DFT results

| Formula | Space group | System | Functional | ²⁷Al quadrupolar coupling constant [MHz] | Voronoi spin population of the atom [electrons] |
|---|---|---|---|---|---|
| wurtzite AlN | P63mc | Hf on Al's site next to Ti on Al's site, charge 0, spin 1, about C1 symmetry, nucleus: Al with 4 N at 1.82 to 1.90 Å, 3.23 Å from the atom with the most spin | r2SCAN on HSE06 geometries | 3.02 | 0.015 |